First-principles data

According to DFT (PBEsol), RbAu2PS4 (I222) (remark: without LO-TO splitting) has a highest optical phonon frequency at Γ of 513 cm-1.
At the GFN1-xTB (tight binding) level, ordered AlP₀.₇₅Sb₀.₂₅ (Amm2, #38) (remark: without LO-TO splitting) shows a highest optical phonon frequency at Γ of 416 cm-1.
According to MACE-MPA-0 (machine-learned potential), Sc₂Zr₂O₇ (Fd3̄m, #227) (remark: without LO-TO splitting) has a highest optical phonon frequency at Γ of 768 cm-1.
At the PBEsol+D3(BJ) level, Cs₄HgP₂ (R3̄m, #166) (remark: without LO-TO splitting) shows a highest optical phonon frequency at Γ of 356 cm-1.
According to DFT (r2SCAN), NaAg₂TlCl₆ (R3, #146) (remark: without LO-TO splitting) has a highest optical phonon frequency at Γ of 242 cm-1.
At the hybrid DFT (HSE06) level, Hf₄GaPb (I422, #97) (cell parameters taken from Hf₄AlPb) (remark: without LO-TO splitting) shows a highest optical phonon frequency at Γ of 239 cm-1.
At the rVV10 level, Hf3S4Te2 (P-3m1) (remark: without LO-TO splitting) shows a highest optical phonon frequency at Γ of 297 cm-1.
According to PET-MAD-S 1.6 (machine-learned potential), LiBrF6 (R-3m) (remark: without LO-TO splitting) has a highest optical phonon frequency at Γ of 567 cm-1.
According to HSE12s, B8 AlP (P = 2 GPa) (remark: without LO-TO splitting) has a highest optical phonon frequency at Γ of 475 cm-1.
At the DFT (PBEsol) level, Li2Cd2PAs (R3m) (remark: without LO-TO splitting) shows a highest optical phonon frequency at Γ of 315 cm-1.
According to r²SCAN+D3(BJ), O1-NiO2 (P-3m1) (remark: without LO-TO splitting) has a highest optical phonon frequency at Γ of 679 cm-1.
At the r²SCAN+rVV10 level, SnSe (Fmm2, #42) (P = 1 GPa) (remark: without LO-TO splitting) shows a highest optical phonon frequency at Γ of 165 cm-1.